CdZnAl4O8 (C2/m) by PBE => mean nearest-neighbour (NN) distance of aluminum for a coordination number of 4 1.894 Å
Al2 As1 In2 P2 Sb1 (Pmm2, No. 25) by PBEsol => mean nearest-neighbour (NN) distance of aluminum for a coordination number of 4 2.482 Å
Al1 Ga2 In1 Li4 O8 (C2, No. 5) by PBE => mean nearest-neighbour (NN) distance of aluminum for a coordination number of 4 1.793 Å, mean nearest-neighbour (NN) distance of indium for a coordination number of 4 2.063 Å
Al1 As2 In3 P2 (Fmm2, No. 42) by PBE => mean nearest-neighbour (NN) distance of aluminum for a coordination number of 4 2.444 Å
InAlO3 (Cm) by PBE => mean nearest-neighbour (NN) distance of aluminum for a coordination number of 4 1.890 Å
Al2 Ga1 S1 Se2 (Cm, No. 8) by PBE+D3(BJ) => mean nearest-neighbour (NN) distance of aluminum for a coordination number of 4 2.444 Å
AlGa3N4 (Cm) by r2SCAN => mean nearest-neighbour (NN) distance of aluminum for a coordination number of 4 1.903 Å
scandium indium aluminum nitride ScIn$_2$Al$_3$N$_6$ (Cm, No. 8) by PBE => mean nearest-neighbour (NN) distance of aluminum for a coordination number of 4 1.945 Å
Al3 As2 Ga3 Sb4 (C222, No. 21) by LDA => mean nearest-neighbour (NN) distance of aluminum for a coordination number of 4 2.573 Å
aluminum gallium nitride AlGaN$_2$ (Cm, No. 8) by PBEsol => mean nearest-neighbour (NN) distance of aluminum for a coordination number of 4 1.899 Å
In2AlSb3 (Pm) by r2SCAN => mean nearest-neighbour (NN) distance of aluminum for a coordination number of 4 2.706 Å
In2AlGaS6 (P1) by r2SCAN => mean nearest-neighbour (NN) distance of aluminum for a coordination number of 4 2.271 Å